Computed values

Compound; Space group; Theory; Remark; Result
monoclinic PdAs2F8; C2/m, #12; r2SCAN+rVV10; -; "gap slope with pressure -74.6 meV/GPa; theoretical gap slope with log volume 1.32 eV; theoretical least direct gap slope with log volume 1.32 eV; hydrostatic bulk modulus 17.7 GPa"
rhombohedral Tb7PtI12; R-3, #148; r2SCAN+rVV10; "4f levels left out; 4f moments left out"; "gap slope with pressure -74.6 meV/GPa; theoretical gap slope with log volume 1.83 eV; theoretical least direct gap slope with log volume -0.38 eV; log moment slope with log volume 0.45; hydrostatic bulk modulus 24.5 GPa"
monoclinic C2H12Fe2N2O10P2; P2_1/c, #14; r2SCAN+U+rVV10; -; "gap slope with pressure 5.8 meV/GPa; theoretical gap slope with log volume -0.33 eV; theoretical least direct gap slope with log volume -0.40 eV; log moment slope with log volume 0.04; hydrostatic bulk modulus 57.0 GPa"
C32H30Ag2N4O8; P-1; r2SCAN+rVV10; -; "gap slope with pressure -15.9 meV/GPa; theoretical gap slope with log volume 0.29 eV; theoretical least direct gap slope with log volume 0.44 eV; hydrostatic bulk modulus 18.3 GPa"
orthorhombic Cu2FeGeS4; Pmn2_1, #31; r2SCAN meta-GGA; -; "gap slope with pressure -4.4 meV/GPa; theoretical gap slope with log volume 0.36 eV; theoretical least direct gap slope with log volume 0.36 eV; log moment slope with log volume 0.20; hydrostatic bulk modulus 81.0 GPa"
tetragonal La2Zr2O5S2; I4/mmm, #139; r2SCAN meta-GGA; -; "gap slope with pressure -16.0 meV/GPa; theoretical gap slope with log volume 2.05 eV; theoretical least direct gap slope with log volume 2.03 eV; hydrostatic bulk modulus 128 GPa"
TiF4; P21/c; r2SCAN+rVV10; -; "gap slope with pressure -21.7 meV/GPa; theoretical gap slope with log volume 0.53 eV; theoretical least direct gap slope with log volume 0.63 eV; hydrostatic bulk modulus 24.5 GPa"
LiBF4; P3121; r2SCAN meta-GGA; -; "gap slope with pressure 274 meV/GPa; theoretical gap slope with log volume -2.94 eV; theoretical least direct gap slope with log volume -2.72 eV; hydrostatic bulk modulus 10.8 GPa"
orthorhombic Hg2BeTe3; Cmc2_1, #36; r2SCAN+rVV10; -; "gap slope with pressure 69.0 meV/GPa; theoretical gap slope with log volume -3.33 eV; theoretical least direct gap slope with log volume -3.33 eV; hydrostatic bulk modulus 48.3 GPa"
HoP5; P21/m; r2SCAN meta-GGA; 4f levels left out; "gap slope with pressure -20.6 meV/GPa; theoretical gap slope with log volume 1.43 eV; theoretical least direct gap slope with log volume 0.76 eV; hydrostatic bulk modulus 69.5 GPa"
rhombohedral CaIn2P2; R-3m, #166; r2SCAN+rVV10; -; "gap slope with pressure 43.5 meV/GPa; theoretical gap slope with log volume -2.70 eV; theoretical least direct gap slope with log volume -6.02 eV; hydrostatic bulk modulus 62.1 GPa"
orthorhombic La2(SeO3)3 (lanthanum(III) selenite); Pnma, #62; r2SCAN meta-GGA; -; "gap slope with pressure -3.9 meV/GPa; theoretical gap slope with log volume 0.24 eV; theoretical least direct gap slope with log volume 0.38 eV; hydrostatic bulk modulus 61.1 GPa"